DFT results

1. MnNiAl2 [P4/mmm]: r2SCAN shear elastic modulus 77 GPa, elastic modulus 188 GPa
2. Ba1 O3 Zn2 [Immm, No. 71]: r2SCAN shear elastic modulus 56 GPa, elastic modulus 146 GPa
3. Al1 Hf4 N3 [P6_3/mmc, No. 194]: r2SCAN shear elastic modulus 135 GPa, elastic modulus 333 GPa
4. In1 S2 Zr1 [P-3m1, No. 164]: r2SCAN shear elastic modulus 12 GPa, elastic modulus 33 GPa